DFT results

We ran r2SCAN on an O_i center in rhombohedral HfTiC2 in #166 and found that its change in the cell's net magnetic moment due to a single oxygen interstitial is 0.00 μ_B.